DFT results

Q: What does MACE-MPA-0 (machine-learned potential) give for the tin silicide SnSi<sub>5</sub> [P3m1]?
A: The elastic constant C44 is 30.83 GPa, the Poisson's ratio (Hill average) is 0.298, the Vickers hardness (empirical estimate) is 5.382 GPa, the longitudinal speed of sound in a polycrystal is 6.277 km/s, the transverse speed of sound in a polycrystal is 3.368 km/s and the elastic Debye temperature is 394.8 K.

Task: estimate the PET-OMat-S (machine-learned potential) result for the calcium platinum silicide CaPt<sub>3</sub>Si [I4mm].
Answer: elastic constant C44 48.77 GPa, Poisson's ratio (Hill average) 0.331, longitudinal speed of sound in a polycrystal 4.131 km/s, transverse speed of sound in a polycrystal 2.078 km/s and elastic Debye temperature 264.1 K

Q: What does PET-OMat-S (machine-learned potential) give for the magnesium gallium sulfide MgGa<sub>2</sub>S<sub>4</sub> [P-42m]?
A: The elastic constant C44 is 18.54 GPa, the Poisson's ratio (Hill average) is 0.313, the longitudinal speed of sound in a polycrystal is 4.789 km/s, the transverse speed of sound in a polycrystal is 2.500 km/s and the elastic Debye temperature is 294.9 K.

Q: What does GGA-PBEsol give for the silver germanide Ag<sub>3</sub>Ge [Pm-3m]?
A: The elastic constant C44 is 35.02 GPa, the Poisson's ratio (Hill average) is 0.389, the longitudinal speed of sound in a polycrystal is 3.834 km/s, the transverse speed of sound in a polycrystal is 1.635 km/s and the elastic Debye temperature is 214.8 K.